{"formula": "Si(111), with one H on each top Si atom", "case": "one impact of a neutral 25 eV Ar atom, incident along the normal, aimed at a point 0.1 Å from the highest Si atom, on a line that passes 0.10 Å from H 1.5 Å above the top and 0.10 Å from Si at the top, slab at 0 K, at the moment of the greatest force on the projectile", "xc": "r2SCAN+rVV10 on r2SCAN geometries", "remark": "not checked against measurements; one trajectory, not a mean", "potential energy (relative to the slab at rest and the projectile far away) [eV]": 7.37}
{"formula": "rearranged amorphous Si3N4 with NH2 and NH groups", "case": "one impact of a neutral 35 eV Ar atom, normal incidence, impact line 1.12 Å from a N atom 4.2 Å below the top and 0.41 Å from a Si atom 5.2 Å below the top, slab at 0 K, at peak force on the projectile", "xc": "r2SCAN+rVV10 on r2SCAN geometries", "remark": "not checked against measurements; one trajectory, not a mean; a learned potential made the glass", "potential energy (relative to the slab at rest and the projectile far away) [eV]": 14.26}